crystal, case, functional, remark, ¹⁷O quadrupole coupling C_Q (eQV_zz/h) [MHz]
a-InGaZnO4, "O atom (bonded to 4 Zn; 3.18 Å from the defect) at an O vacancy (charge 0; the missing O was bonded to 2 In and 2 Zn; nearest metals In at 1.7 Å, Zn at 1.8 Å, In at 2.4 Å, Ga at 3.0 Å and Zn at 3.5 Å)", HSE06 on r2SCAN geometries, such values missed their lab check; a learned potential made the glass; includes a lasting rearrangement of the glass, 2.56